Computed values

Formula  Symmetry  Case  Theory  Remark  Result  observed
LiHZnP2O7  P-1  -  DFT-PBE  -  energy of formation -1.99 eV per atom  -
hexagonal MoSSe  P63mc  -  PBE+D3(BJ)  -  static permittivity 14.1  -
trigonal Tl2Ga2SSe3  P3m1  -  PBE+D3(BJ)  -  density 6.346 g/cm³; mean distance to the nearest neighbour 2.574 Å; lattice constant a 3.901 Å; lattice constant c 16.22 Å; mean distance from the Tl site to its 4 nearest neighbours 2.719 Å  -
rock-salt tin selenide  -  -  RPBE  doubtful  elastic Debye temperature 237.2 K  SnSe (orthorhombic distorted rock salt, Pnma): Debye temperature = 188 K (300 K)
monoclinic Mn2PCl  Cm  -  DFT-PBEsol  -  lattice constant a 5.103 Å; lattice constant b 2.956 Å; lattice constant c 7.625 Å; density 5.090 g/cm³; mean distance to the nearest neighbour 2.237 Å; β of the conventional cell 90.99 °  -
SnGeSi6  R3m  +3.6% biaxial strain in the (0001) plane  SevenNet-0 (machine-learned potential)  -  energy relative to the unstrained cell 23.25 meV/atom; mean in-plane stress, positive in tension 4.397 GPa  -
half-Heusler LuNiBi  -  -1% biaxial strain in the (001) plane  MACE-MPA-0+D3(BJ) (machine-learned potential)  without LO-TO splitting  top optical phonon 174 cm⁻¹  -
HgGeO3  R32  -  DFT-PBE  doubtful  density of states within about 0.2 eV of the Fermi level 0.046 states/eV per atom  -
Sb2SeTe2  -  sheet  DFT (LDA)  -  lowest optical phonon at the zone centre (negative if imaginary) 51.75 cm⁻¹  -
Ba2H3NO6  P-62m  +2% uniaxial strain along [0001]  GW (G₀W₀@PBE)  -  calculated band gap 5.80 eV  -
orthorhombic WMo3S8  Imm2  -  TPSS  doubtful: it includes the strain energy of another functional's geometry  energy of formation -0.84 eV per atom  -
rock-salt tin telluride  -  +3% biaxial strain in the (001) plane  DFT-r2SCAN  -  energy relative to the unstrained cell 20.91 meV/atom; mean in-plane stress, positive in tension 3.189 GPa  -
rhombohedral Pd3GaBiS2  R-3m  +3% biaxial strain in the (10-10) plane  DFT-PBE  -  calculated band gap 0.00 eV  -
hexagonal Ba2H3NSe6  P-62m  -  DFT-PBE  -  lowest optical phonon at the zone centre (negative if imaginary) -51.51 cm⁻¹  -
tetragonal Ag2CuAl9  P4/mmm  -  PET-OMat-S (machine-learned potential)  without LO-TO splitting  top optical phonon 309 cm⁻¹  -
NiSBr  -  nanosheet, +6% uniaxial strain along a shortest lattice vector, other dimensions held  DFT (LDA)  -  mean distance to the nearest neighbour 2.296 Å; height between the outermost atoms 5.102 Å; shortest distance from S to its first shell of neighbours 2.249 Å; longest distance from S to its first shell of neighbours 2.314 Å  -